Ru2Nb3N5 (R-3m) was studied in PET-OMAD-S (machine-learned potential), where its cell volume per atom equals 10.1 Å3/atom.
Within SevenNet-0 (machine-learned potential), rhombohedral YSc₄N₅ (#166) is found to have an elastic stiffness constant C44 of 100.7 GPa, a ν_H of 0.274, a longitudinal sound speed in the polycrystalline material of 8.388 km s⁻¹, a polycrystalline shear wave velocity of 4.684 km s⁻¹ and a Debye characteristic temperature from elastic data of 674.7 K.
A two-dimensional crystal of GeTe was studied in r2SCAN+rVV10, where its ionization potential (IP) equals 4.05 eV.
hexagonal V₂WMoS₈ (#187) was studied in PBE+D3(BJ), where its lattice parameter a equals 3.146 Å, its lattice parameter c equals 23.67 Å, its mass density equals 5.223 g/cm^3, its nearest-neighbor distance averaged over all atoms equals 2.371 Å, its shortest S–X distance (X in the first shell) equals 2.342 Å and its first-shell S bond distance (max.) equals 2.404 Å.
rhombohedral Li₄AgInGe₂ (#166) was studied in TPSS (remark: doubtful: it includes the strain energy of another functional's geometry), where its formation energy from the elements equals -0.24 eV atom⁻¹.
Within DFT-PBEsol, hexagonal Zr₄InAlN₂ (#187) (biaxial ε_∥ = +1%, (0001) plane) is found to have a lattice parameter a of 3.278 Å, a lattice parameter c of 14.42 Å, a mass density of 6.616 g/cm^3, a nearest-neighbor distance averaged over all atoms of 2.452 Å, a shortest Al–X distance (X in the first shell) of 2.968 Å and a first-shell Al bond distance (max.) of 3.278 Å.
tetragonal BaMnSb₂ (#139) (biaxial ε_∥ = +2%, (001) plane) was studied in MACE-MPA-0 (machine-learned potential), where its strain energy E_s equals 4.470 meV per atom and its mean in-plane normal stress in the tension-positive convention equals 1.126 GPa.
Within EAM (force field), FeCo7 (P4/mmm) is found to have a cell volume per atom of 11.2 Å3/atom.
PdNiSi2 (P4mm) (at 1.5 GPa) was studied in DFT-PBEsol, where its computed bandgap equals 0.00 eV.
Within MACE-MPA-0 (machine-learned potential), trigonal ordered Ta₂.₅Nb₂.₅N₆ (#150) is found to have an elastic stiffness constant C44 of 164.9 GPa, a ν_H of 0.258, a longitudinal sound speed in the polycrystalline material of 6.990 km s⁻¹, a polycrystalline shear wave velocity of 3.994 km s⁻¹ and a Debye characteristic temperature from elastic data of 589.2 K.
monoclinic NaOH (+3% axial strain along [010] at fixed cross-section) was studied in PET-OMAD-S (machine-learned potential), where its softest optical mode frequency at q = 0 (negative if unstable) equals 49.06 cm⁻¹.
monoclinic PdNi₃Ge₂Si₂ (#6) (+3% axial strain along [001] at fixed cross-section) was studied in DFT-PBEsol, where its strain energy E_s equals 7.079 meV per atom and its stress along the uniaxial loading direction (positive for tension) equals 5.602 GPa.